Simulation summary

DFT (PBE) run on Ga2AlP2Sb (space group P3m1) finished: enthalpy of formation = -0.33 eV per atom
DFT (PBEsol) run on ZrNbB4 (space group P6/mmm) finished: enthalpy of formation = -0.94 eV per atom
vdW-DF run on Ge2As2Te5 (space group No. 156), P3m1 order with 14% unlike pairs (remark: doubtful: it includes the strain energy of another functional's geometry) finished: enthalpy of formation = 0.05 eV per atom
DFT (r2SCAN) run on Zn2Ge (space group Fd-3m) (remark: doubtful: it includes the strain energy of another functional's geometry) finished: enthalpy of formation = 0.27 eV per atom
DFT (r2SCAN) run on Cd4HfSnO8 (space group P2/m) finished: enthalpy of formation = -1.96 eV per atom
rev-vdW-DF2 run on MnPSe3 (space group No. 148) (remark: not the ground state) finished: enthalpy of formation = -0.20 eV per atom
MACE-MPA-0 (machine-learned potential) run on Mo3PtS8 (space group No. 187) (remark: doubtful: it includes the strain energy of another functional's geometry) finished: enthalpy of formation = -0.58 eV per atom
DFT-LDA run on BaNiOSe (space group No. 63) (remark: doubtful: it includes the strain energy of another functional's geometry) finished: enthalpy of formation = -1.51 eV per atom
DFT (PBEsol) run on Mg5ZnTe6 (space group P31m) finished: enthalpy of formation = -0.74 eV per atom
DFT-LDA run on HfTi3O8 (space group I4/mmm) (remark: doubtful: it includes the strain energy of another functional's geometry) finished: enthalpy of formation = -3.48 eV per atom
SevenNet-0 (machine-learned potential) run on Hg4S2SeTe (space group No. 47) finished: enthalpy of formation = 0.02 eV per atom
DFT (PBE) run on Li2GeCrS6 (space group R3) (remark: doubtful: it includes the strain energy of another functional's geometry) finished: enthalpy of formation = -0.48 eV per atom
AM05 run on In3Sb (space group No. 25) (remark: doubtful: it includes the strain energy of another functional's geometry) finished: enthalpy of formation = 0.04 eV per atom
DFT (PBEsol) run on TaNb3N4 (space group No. 25) finished: enthalpy of formation = -1.35 eV per atom
r2SCAN+rVV10 run on ZrSi3O8 (space group No. 156) finished: enthalpy of formation = -3.03 eV per atom
PET-OMAD-S (machine-learned potential) run on MgAg2Cd (space group No. 225) finished: enthalpy of formation = -0.19 eV per atom
WC run on Rh2CoPtAl4 (space group No. 123) (remark: doubtful: it includes the strain energy of another functional's geometry) finished: enthalpy of formation = -0.90 eV per atom
DFT (PBEsol) run on NbMoN2 (space group No. 164), P-3m1 order with 62% unlike pairs finished: enthalpy of formation = -0.96 eV per atom
DFT-LDA run on Sr2HfRuO6 (space group P4/mbm) finished: enthalpy of formation = -3.01 eV per atom
DFT (r2SCAN) run on Sr2HfZrO6 (space group No. 123) (remark: doubtful: it includes the strain energy of another functional's geometry) finished: enthalpy of formation = -3.66 eV per atom
MACE-MPA-0 (machine-learned potential) run on TaNb3Se8 (space group No. 65) finished: enthalpy of formation = -0.63 eV per atom
PET-OMAD-S (machine-learned potential) run on NbReS2Se2 (space group P3m1) (remark: doubtful: it includes the strain energy of another functional's geometry) finished: enthalpy of formation = -0.62 eV per atom
PBEsol+D3 run on Hg3SeTe2 (space group No. 156) finished: enthalpy of formation = -0.11 eV per atom
DFT (r2SCAN) run on ZrSi4C2Ge3 (space group No. 160) (remark: doubtful: it includes the strain energy of another functional's geometry) finished: enthalpy of formation = 0.25 eV per atom
DFT (r2SCAN) run on CuGaS2 (space group R-3m) finished: enthalpy of formation = -0.44 eV per atom
DFT-LDA run on AuSbTe2 (space group No. 156) finished: enthalpy of formation = 0.18 eV per atom
DFT (r2SCAN) run on CTiO4 (space group No. 31) (remark: doubtful: it includes the strain energy of another functional's geometry) finished: enthalpy of formation = -1.53 eV per atom
SevenNet-l3i5 (machine-learned potential) run on MgScLuGe2 (space group No. 65) finished: enthalpy of formation = -0.70 eV per atom
DFT (PBEsol) run on Ag2Nb3S6Te (space group Amm2) finished: enthalpy of formation = -0.92 eV per atom
DFT (r2SCAN) run on minrecordite CaZnC2O6 finished: enthalpy of formation = -2.03 eV per atom
PW91 run on Sr2TiNbS6 (space group No. 123) finished: enthalpy of formation = -1.44 eV per atom
DFT (PBE) run on InMnBr3 (space group R3m) (remark: not the ground state; doubtful: it includes the strain energy of another functional's geometry) finished: enthalpy of formation = -0.80 eV per atom